## BaSrAu2Si4P6 (Pm)
optB88-vdW results
remark: doubtful: it includes the strain energy of another functional's geometry
energy of mixing from BaAuSi2P3 and SrAuSi2P3 in the P21/m structure: 2.403 meV/atom